Computed values

Compound; Space group; System; Theory; Lowest optical phonon at the zone centre (negative if imaginary) [cm⁻¹]
PdTe2; P-3m1, #164; P = 4 GPa; PET-MAD-S 1.6 (machine-learned potential); 75.94
Pt2Sb; P4/nmm; -; SevenNet-l3i5 (machine-learned potential); 20.97